| formula | space group | case | functional | site-averaged isomer shift δ$_{IS}$ (rel. to InSb) [mm/s] |
|---|---|---|---|---|
| NiRu$_3$Sb$_8$ | P2/m, No. 10 | 121Sb Mössbauer spectrum | r²SCAN | -0.29 |
| LaMnSb$_2$ | P4/nmm, No. 129 | 121Sb Mössbauer spectrum | r²SCAN+rVV10 | 0.30 |
| Ba$_2$HgLi$_3$Sb$_4$ | P$\bar{4}$m2, No. 115 | 121Sb Mössbauer spectrum | r²SCAN+rVV10 | 0.02 |
| BaLaSb$_2$Te$_6$ | P2$_1$/c, No. 14 | 121Sb Mössbauer spectrum | r²SCAN+rVV10 | -5.74 |
| AuSb$_2$Sm | P4/nmm, No. 129 | 121Sb Mössbauer spectrum | r²SCAN+rVV10 | -0.42 |
| Cs$_2$SbSn | Pmc2$_1$, No. 26 | 121Sb Mössbauer spectrum | r²SCAN+rVV10 | 0.14 |
| NbSb$_2$Sn$_2$Ti | P4mm, No. 99 | 121Sb Mössbauer spectrum | r²SCAN | 0.15 |
| Ba$_2$O$_5$Sb$_2$ | Pnma, No. 62 | 121Sb Mössbauer spectrum | r²SCAN | -0.77 |
| Cu$_3$La$_4$Sb$_8$ | I$\bar{4}$2m, No. 121 | 121Sb Mössbauer spectrum | r²SCAN+rVV10 | -0.07 |
| Sr2Ca4Sb3F2 | I4/mmm | 121Sb Mössbauer spectrum | r²SCAN+rVV10 | 1.79 |
| RhSb$_3$Sr$_3$ | C2/m, No. 12 | 121Sb Mössbauer spectrum | r²SCAN+rVV10 | 0.83 |
| BaSn3Sb4 | Pnma | 121Sb Mössbauer spectrum | r²SCAN+rVV10 | -0.74 |
| FeO$_{24}$Sb$_3$V$_6$ | R3, No. 146 | 121Sb Mössbauer spectrum | r²SCAN | 9.12 |
| CuSb$_2$Tm | P4/nmm, No. 129 | 121Sb Mössbauer spectrum | r²SCAN | 0.19 |
| YScNi2Sb2 | Pm | 121Sb Mössbauer spectrum | r²SCAN | 2.30 |
| Cs$_2$O$_5$Rb$_2$Sb$_2$ | Cm, No. 8 | 121Sb Mössbauer spectrum | r²SCAN+rVV10 | 0.55 |